(101)-oriented alpha-cristobalite SiO2 with 4.9 Q3 Si-OH surface sites per nm², band of the rock of CH3 bonded to Si (mixed with the antisymmetric Si-C stretch of CH3 bonded to Si; the 3rd highest in wavenumber of 3 such; 2 modes per cell) at the reacting site before the step O-SiMe3* + Si2Cl6 → O-Si(SiCl3)Cl2* + SiMe3Cl (earlier: SiMe3(NMe2) binds at O-H and loses NMe2 as HNMe2; SiCl3 = trichlorosilyl), cell covering 1.6 square nanometres
functional: r2SCAN+rVV10
remark: such values missed their lab check in r2SCAN+rVV10; less sure, as it couples to atoms that were held
intensity-weighted band centre (harmonic): 666 cm-1
harmonic frequency ω of the deuterated analog (D for H): 502 cm-1

mixed H/I-terminated Si(110), made from the one-H-per-top-Si-atom surface by replacing 4.8 H per nm² with I, reaction H(surface) + HI(g) → I(surface) + H2(g), simulation cell with a 1.25 nm² cross-section parallel to the surface
functional: HSE06//r2SCAN+rVV10
remark: r2SCAN+rVV10 missed its lab check on metals
integral reaction energy at this coverage, averaged from zero coverage: -0.48 eV
average reaction energy from 2.4 per nm² to this coverage: -0.35 eV

amorphous In-Ga oxide (In:Ga = 2:1), In atom (bonded to 6 O at 2.12 to 2.48 Å), defect-free, quenched sample 5
functional: LAK on r2SCAN geometries
remark: such values missed their lab check, which had only other elements; a learned potential made the glass
QCC C_Q for In-115: 255 MHz

wurtzite ZnO with Li on 8.33% of the cation sites and compensating vacancies on 4.17% of the O sites, unstressed, one Zn44Li4O46 SQS, uniform polarity inversion across the flat-layer hexagonal state
functional: r2SCAN+rVV10
cell volume per cation at the saddle point: 22.44 Å3
c/a ratio at the saddle point: 1.325
calculated electronic band gap (at the transition state): 1.2 eV

zinc-blende InAs (F-43m), interstitial Zn, charge +2, no free-carrier scattering, 1e20 defects/cm³
functional: r2SCAN + T-matrix and Boltzmann transport
remark: this method missed its lab check on dopants that give free carriers; the defect's scattering is probably a little low; the host's gap nearly or wholly closes in this functional
mean phonon-defect scattering rate τ⁻¹ at 0.5 THz from the force-constant perturbation VK alone: 0.022 ns⁻¹
mean phonon-defect scattering rate τ⁻¹ at 1 THz from the force-constant perturbation VK alone: 2.1 ns⁻¹
mean phonon-defect scattering rate τ⁻¹ at 1.5 THz from the force-constant perturbation VK alone: 48 ns⁻¹
mean phonon-defect scattering rate τ⁻¹ at 2 THz from the force-constant perturbation VK alone: 35 ns⁻¹

one Zr atom on free-standing monolayer h-BN with a Stone-Wales defect, where it lands from above, in a periodic sheet of 72 atoms
functional: r2SCAN+rVV10
remark: the atom heals the defect
highest occupied molecular orbital (HOMO) energy with respect to the vacuum on the atom's side of the sheet: -3.49 eV
E_LUMO vs. vacuum level on the side with the atom: -2.54 eV

silicon dangling bond with two O back-bonds and one Si back-bond near the SiO2/Si(110) interface, 1.4 Å into the amorphous SiO2 from interface 1, total charge 0, reaction: Si• + H2 → Si-H + H
functional: HSE06 hybrid DFT
remark: one path at one site in one model; this method missed its lab check
reaction energy for infinitely separated reactants and products: 0.72 eV

bare Ni(111), ordered monolayer of the carboxylic acid C3H6O2 (R-COOH → RCOO* + ½ H2, R = ethyl)
functional: r2SCAN+rVV10 on rev-vdW-DF2 geometries
remark: not checked against measurements; a small difference, which magnifies errors
differential reaction energy per molecule from 3.85 to 4.81 molecules/nm² (negative = favorable): -1.4 eV
differential reaction energy per molecule from 4.81 to 5.50 molecules/nm² (negative = favorable): -1.0 eV